First-principles data

Calculations on Mg3RhGa2 [Immm] with PBEsol yield a heat of formation of -0.34 eV atom⁻¹. Calculations on Na4Au2PBi [Amm2] with PBEsol+D3(BJ)-ATM+SOC yield a heat of formation of -0.37 eV atom⁻¹. With r²SCAN+rVV10, we obtain for ZnInF5 [C2/c] (remark: doubtful: it includes the strain energy of another functional's geometry) a heat of formation of -2.71 eV atom⁻¹. Calculations on Ca4Pd4ZnAg [C2/m] with optB86b-vdW (remark: doubtful: it includes the strain energy of another functional's geometry) yield a heat of formation of -0.66 eV atom⁻¹. Calculations on TaSc2Ru3 [P4/mmm] with LDA yield a heat of formation of -0.60 eV atom⁻¹. With HSE06, we obtain for Cu5InSb [P4/mmm] a heat of formation of 0.03 eV atom⁻¹. With SCAN+rVV10, we obtain for POCl [P4/nmm] a heat of formation of -0.67 eV atom⁻¹. Calculations on CuAgGa2Se2Te2 [P1] with r2SCAN yield a heat of formation of -0.43 eV atom⁻¹. Calculations on La2PdCuAl4 [Amm2] with HSE06 yield a heat of formation of -0.67 eV atom⁻¹. Calculations on Ca2MgZnGa4Al2 [C222] with TM yield a heat of formation of -0.36 eV atom⁻¹. With PET-OMat-S (machine-learned potential), we obtain for InGaAlAs3 [P63mc] a heat of formation of -0.32 eV atom⁻¹. Calculations on Cd2Si2P3As [C2] with vdW-DF3-opt2 yield a heat of formation of -0.18 eV atom⁻¹. With HSE06, we obtain for Ti3MoSi2 [P-3m1] (remark: doubtful: it includes the strain energy of another functional's geometry) a heat of formation of -0.62 eV atom⁻¹. Calculations on BeZnGeSiAs4 [I-4] with HSE06 yield a heat of formation of -0.26 eV atom⁻¹. Calculations on LaYPtZn [Amm2] with optPBE-vdW yield a heat of formation of -0.79 eV atom⁻¹. With PBEsol, we obtain for V2Ir3Si [P4/mmm] a heat of formation of -0.56 eV atom⁻¹. With HSE06, we obtain for Ba2Zn4AlGaGe2 [Amm2] a heat of formation of -0.38 eV atom⁻¹. With BEEF-vdW, we obtain for ZrSn2S5Se [P3m1] (remark: doubtful: it relaxed to a cell whose proportions differ from the given one's by over 8%) a heat of formation of -0.79 eV atom⁻¹. Calculations on Zr3Te [Pm-3m] with r2SCAN yield a heat of formation of -0.39 eV atom⁻¹. Calculations on PbSn5S6 [C2/m] with MACE-MPA-0 (machine-learned potential) yield a heat of formation of -0.43 eV atom⁻¹. With r2SCAN, we obtain for TiRuNiAl [P4mm] a heat of formation of -0.72 eV atom⁻¹. With HSE06, we obtain for CTiV [P-3m1] (2 + 2 superlattice) (remark: doubtful: it includes the strain energy of another functional's geometry) a heat of formation of -0.67 eV atom⁻¹. With r2SCAN, we obtain for CoNi2Ru [I4/mmm] a heat of formation of 0.24 eV atom⁻¹. With r²SCAN+SOC, we obtain for TiNb2Al9 [Fmmm] a heat of formation of -0.47 eV atom⁻¹. With LDA, we obtain for Al7As5Sb2 [R3m] (remark: doubtful: it includes the strain energy of another functional's geometry) a heat of formation of -0.38 eV atom⁻¹. Calculations on KBaSb [F-43m] with PET-OMat-S+D3(BJ) (machine-learned potential) yield a heat of formation of -0.74 eV atom⁻¹. Calculations on Zn3GaAl [P63mc] with HSE06 (remark: doubtful: it includes the strain energy of another functional's geometry) yield a heat of formation of 0.05 eV atom⁻¹. Calculations on In3Al2Sb5 [Imm2] with PBEsol yield a heat of formation of -0.09 eV atom⁻¹. Calculations on Sc4PAsBi2 [P2/m] with r²SCAN+SOC yield a heat of formation of -1.22 eV atom⁻¹. Calculations on In4GaP4Sb [R3m] with LDA yield a heat of formation of -0.16 eV atom⁻¹. Calculations on PbSnS2 [Amm2] with LDA yield a heat of formation of -0.59 eV atom⁻¹. Calculations on CsPbGaCl6 [P312] with MS-B86bl yield a heat of formation of -1.26 eV atom⁻¹.